Computed values

Crystal; Space group; Theory; B_0 [GPa]
rhombohedral VCrF6; R-3; CHGNet 0.3.0 (machine-learned potential); 29